Simulation summary

According to r2SCAN, an O atom (bonded to 2 In and 1 Ga; 3.31 Å from the defect) at an O vacancy holding one H (charge +1; as H on metal; the missing O was bonded to 2 Ga and 1 Zn; nearest metals Ga at 1.8 Å, Zn at 2.0 Å, Ga at 2.8 Å, In at 2.9 Å and In at 3.4 Å) in amorphous InGaZnO4 (remark: not checked against measurements; a learned potential made the glass; includes a lasting rearrangement of the glass; without the cell's charged background, about 0.2 eV higher per unit of positive charge; with the core hole its sign may differ) has an initial-state O 1s binding-energy shift (relative to its element's mean in the defect-free film) of -0.05 eV and an initial-state O 1s binding-energy shift (relative to the same atom without the defect) of 0.01 eV.